Ag at the Σ9 (114)[1-10] symmetric tilt grain boundary in fcc Cu, one solute atom per 1.08 nm² by DFT (r2SCAN) (remark: not checked against measurements) → energy change on moving the solute from a substitutional site in bulk Cu to its most stable site on either fracture surface -0.77 eV